compound  system  method  remark  result
elementary step SiF4* → SiF3* + F* at the Ni/Si-terminated (111) surface of NiSi  -  r2SCAN+rVV10//rev-vdW-DF2  not checked against measurements  reaction energy for separately adsorbed reactants and products -1.19 eV
bare Ru(0001) surface  reaction [C6H17N2Si]* + RuCpEt(CO)2 → [C6H17N2Si]Ru(C5H5)Et(CO)* + CO (RuCpEt(CO)2 = dicarbonyl(cyclopentadienyl)(ethyl)ruthenium) at a full inhibitor layer of bis(dimethylamino)dimethylsilane (bound by SiMe2(NMe2)2 → SiC6H17N2* + ½ H2; 1.9 per nm²), cell footprint 1.57 nm²  optB88-vdW//r2SCAN+rVV10  not checked against measurements  energy of the adsorbed products relative to the separated reactants 1.12 eV; ΔE_r for non-interacting reactants going to non-interacting products 1.25 eV
SiH2Cl2* → SiHCl2* + H* on the Si-terminated Mo3Si(110) surface  -  r2SCAN+rVV10//rev-vdW-DF2  not checked against measurements  reaction energy for separately adsorbed reactants and products 0.29 eV
a-SiO2 with a surface OH coverage of 4.1 per nm²  reaction O-H* + MoCl5 → O-MoCl4* + HCl at a full inhibitor layer of tris(dimethylamino)(methyl)silane (bound by SiMe(NMe2)3 + H* → SiC5H15N2* + C2H7N; 1.4 per nm²), cell footprint 1.45 nm²  optB88-vdW//r2SCAN+rVV10  not checked against measurements; one patch of a glass that a learned potential made; the slab has a lower form  ΔE_r for non-interacting reactants going to non-interacting products -0.36 eV
otherwise bare Si(001)-(2×1)  reaction Br* + H* → HBr(g) (recombinative desorption) at neighbouring atoms of two dimers in one row (Si-Br and Si-H), cell cross-section 2.36 nm² parallel to the surface  r2SCAN+rVV10  not checked against measurements; the reference surface relaxed to a lower form  reaction energy ΔE_r to the isolated products 2.86 eV
bond scission of adsorbed SiF(CH3)3 that gives Si(CH3)3* and F* on molybdenum (110)  -  r2SCAN+rVV10//rev-vdW-DF2  not checked against measurements  reaction energy for separately adsorbed reactants and products -0.68 eV
Langmuir–Hinshelwood step RhF6* + AlH3* → RhF5* + AlH3F* on Rh(111)  -  rev-vdW-DF2  this method puts whole depositions too far uphill  reaction energy for separately adsorbed reactants and products -3.43 eV
a-HfO2 with a surface OH coverage of 6.7 per nm²  reaction [C4H10O3P]H* + Hf(NMe2)4 → [C4H10O3P]Hf(NMe2)3* + HNMe2 (Hf(NMe2)4 = tetrakis(dimethylamido)hafnium) at a full inhibitor layer of butylphosphonic acid (bound by BuPO3H2 + OH* → PC4H10O3* + H2O; 3.3 per nm²), cell footprint 1.19 nm²  HSE06-D3(BJ)//r2SCAN+rVV10  not checked against measurements; one patch of a glass that a learned potential made; the separated products may be too high  ΔE_r for non-interacting reactants going to non-interacting products -0.84 eV
reaction TiF4* + SiCl3* → TiF3* + SiCl3F* on Si-terminated C49-TiSi2(021) (axes a < c < b)  -  optB88-vdW//rev-vdW-DF2  this method puts whole depositions too far uphill; the surface itself rearranges  reaction energy for separately adsorbed reactants and products -0.38 eV
a-Al2O3 with a surface OH coverage of 7.2 per nm²  reaction O-H* + Ru(C6H6)(chd) → O-Ru(chd)(C6H6·H)* (Ru(C6H6)(chd) = (benzene)(1,3-cyclohexadiene)ruthenium), cell footprint 1.11 nm²  rev-vdW-DF2//r2SCAN+rVV10  not checked against measurements; one patch of a glass that a learned potential made; the slab has a lower form  reaction energy with the products still adsorbed and the surface annealed, referenced to the separated reactants 0.04 eV
elementary step CH2NH2* → CH2NH* + H* at the N/Ti-terminated (100) surface of TiN  -  rev-vdW-DF2  not checked against measurements  reaction energy for separately adsorbed reactants and products 0.75 eV
NH2* → NH* + H* on the Al-terminated RuAl(100) surface  -  RPBE//rev-vdW-DF2  not checked against measurements  reaction energy for separately adsorbed reactants and products 0.77 eV
bond scission of adsorbed CH3N(CH)CHCH(O)N(CH3)CH3 that gives CH3N(C)CHCH(O)N(CH3)CH3* and H* on cobalt (0001)  -  optB88-vdW//rev-vdW-DF2  not checked against measurements  reaction energy for separately adsorbed reactants and products -0.17 eV
bare W(110) surface  reaction Hf(NMe2)4 → C8H23HfN4* + H* (by C-H scission; Hf(NMe2)4 = tetrakis(dimethylamido)hafnium) at a full inhibitor layer of 2,2,6,6-tetramethyl-3,5-heptanedione (enol) (bound by Hthd → C11H19O2* + ½ H2; 1.3 per nm²), cell footprint 1.48 nm²  rev-vdW-DF2//r2SCAN+rVV10  not checked against measurements; other bonds change too  energy of the adsorbed products relative to the separated reactants -0.43 eV
elementary step Hf(NH2)I* → Hf(NH)I* + H* at the Hf/N-terminated (100) surface of HfN  -  rev-vdW-DF2  this method puts whole depositions too far uphill; the program warned about an electronic state  reaction energy for separately adsorbed reactants and products -0.31 eV
Cu2O(100) slab with 5.6 bridge-bonded OH per nm² (native Cu oxide model)  reaction O-H* + RuCpEt(CO)2 → O-Ru(C5H5)(CO)2* + C2H6 (RuCpEt(CO)2 = dicarbonyl(cyclopentadienyl)(ethyl)ruthenium), cell footprint 1.43 nm²  HSE06-D3(BJ)//r2SCAN+rVV10  not checked against measurements  energy of the adsorbed products relative to the separated reactants -0.68 eV; ΔE_r for non-interacting reactants going to non-interacting products -0.59 eV; ΔE_des (gaseous product) 0.09 eV
the reaction iPr-dad* → CH3CH(CH3)NCHCNCH(CH3)CH3* + H* on Si-terminated CoSi2(111)  iPr-dad: 1,4-diisopropyl-1,4-diazabutadiene  rev-vdW-DF2  not checked against measurements  reaction energy for separately adsorbed reactants and products -0.13 eV
the reaction TiCp2* + H* → Ti(Cp)* + CpH* on Al-terminated Al3Ti(110)  -  rev-vdW-DF2  this method puts whole depositions too far uphill; a bond is so stretched that an adsorbate may be little more than its pieces  reaction energy for separately adsorbed reactants and products -0.30 eV
hybrid organosilica glass (SiCOH) with CH2 substituted for one in four bridging oxygens (simulation cell Si32C16O48H32)  reaction Si-O + NH3 → Si-NH2 + H-O of one molecule with one Si-O bond, attack at the Si of one SiO4 unit, 1.62 Å bond picked for low final-state energy, leaving O shared by 2 Si with a bridging angle of 131°  PBE0-D3(BJ) on r2SCAN+rVV10 geometries  the same calculation in r2SCAN+rVV10 missed its lab check on reaction energies; the glass is a bond-switching model  energy change on reaction, starting from the free gas and the gas-free glass (negative when favoured) 0.16 eV
CoSi(100), Co/Si-terminated: SiH2SiH2* → 2 SiH2*  -  optB88-vdW//rev-vdW-DF2  not checked against measurements  reaction energy for separately adsorbed reactants and products 0.34 eV
a-Ta2O5 with a surface OH coverage of 4.7 per nm²  reaction Hf(NMe2)4 → HfC8H24N4(H2)* (in which the surface's O-H bond parts, with what it took from the surface in brackets; Hf(NMe2)4 = tetrakis(dimethylamido)hafnium) at a full inhibitor layer of bis(dimethylamino)dimethylsilane (bound by SiMe2(NMe2)2 + H* → SiC4H12N* + C2H7N; 3.1 per nm²), less one molecule per cell,, cell footprint 1.27 nm²  r2SCAN+rVV10  not checked against measurements; one patch of a glass that a learned potential made; the slab has a lower form  energy of the adsorbed products relative to the separated reactants -1.95 eV
bond scission of adsorbed CH3CH(CH2)OH that gives CH3C(CH2)OH* and H* on iridium (111)  -  r2SCAN+rVV10//rev-vdW-DF2  not checked against measurements  reaction energy for separately adsorbed reactants and products -0.36 eV
Ta(NH)Cl2* → TaCl2* + NH* on the N-terminated ε-TaN(10-11) surface  -  optB88-vdW//rev-vdW-DF2  this method puts whole depositions too far uphill  reaction energy for separately adsorbed reactants and products 0.46 eV
hydroxylated m-ZrO2(-111) slab carrying 4.5 bridging OH per nm²  reaction O-H* + Zr(NMe2)4 → O-Zr(NMe2)3* + HNMe2 (Zr(NMe2)4 = tetrakis(dimethylamido)zirconium) at a full inhibitor layer of (dimethylamino)trimethylsilane (bound by SiMe3(NMe2) + H* → SiC3H9* + C2H7N; 3.0 per nm²), cell footprint 1.33 nm²  rev-vdW-DF2//r2SCAN+rVV10  not checked against measurements  energy of the adsorbed products relative to the separated reactants 3.02 eV; ΔE_r for non-interacting reactants going to non-interacting products 1.70 eV
elementary step RhH(PF3)2* → Rh(PF3)2* + H* at the Al/Rh-terminated (110) surface of RhAl  -  RPBE//rev-vdW-DF2  this method puts whole depositions too far uphill  reaction energy for separately adsorbed reactants and products -0.22 eV
bare NiAl(110) slab  reaction H2 → H* + H*, cell footprint 0.92 nm²  optB88-vdW//r2SCAN+rVV10  not checked against measurements  reaction energy with the products still adsorbed and the surface annealed, referenced to the separated reactants -0.46 eV
dissociation of Al(N(CH3)2)2Cl* into Al(N(CH3)2)2* and Cl* on Al/Co-terminated CoAl(110)  -  RPBE//rev-vdW-DF2  this method puts whole depositions too far uphill  reaction energy for separately adsorbed reactants and products 0.10 eV
Si28B6P4O75 glass (a borophosphosilicate with Si, B and P in the atomic proportions 14:3:2)  reaction P=O + NH3 → P(NH2)-OH of one molecule with one P=O bond, at one 1.45 Å bond picked for a low transition state, with the attacked P bonded to O at 1.45, O at 1.56, O at 1.57 and O at 1.58 Å, and the double bond's O to P at 1.45 Å, the 1st of 2 such  r2SCAN+rVV10  this method missed its lab check on reaction energies; the glass is a bond-switching model  energy change on reaction, starting from the free gas and the gas-free glass (negative when favoured) 0.40 eV
surface step SiI2OC(CH3)(CHC(CH3)(O))* → SiIOC(CH3)(CHC(CH3)(O))* + I* on the Si-terminated NiSi2(111) surface  -  rev-vdW-DF2  not checked against measurements  reaction energy for separately adsorbed reactants and products -0.28 eV
β-Si3N4(0001) with NH2 and NH coverages of 6.0 and 6.0 nm⁻²  etch step (*N)2SiF2 + HCOOH(g) → (*N)SiF2(OCHO) + *NH (HCOOH breaking the Si-N back bond; once the site has reacted with 1 HF; the site also has a dative bond to *NH2), computational cell spanning 1.50 nm² in the surface plane  RPBE//r2SCAN+rVV10  not checked against measurements; other bonds change too  energy of reaction (infinitely separated reactants to product) -0.18 eV; reaction energy from separated reactants to product at the most favorable site found -0.53 eV
clean (10-10) facet of wurtzite-structure ZnO  ligand transfer O* + TiF4 → O-TiF3* + F*, which hands F to a top Zn atom (originally bonded to 3 O), simulation cell with a 1.34 nm² cross-section parallel to the surface  r2SCAN+rVV10  not checked against measurements; the ligand ends on another atom  product energy with respect to the separated reactants -2.43 eV
splitting of C2H5* into co-products CH3* and CH2* on the (111) face of platinum  -  RPBE//rev-vdW-DF2  not checked against measurements  reaction energy for separately adsorbed reactants and products 0.36 eV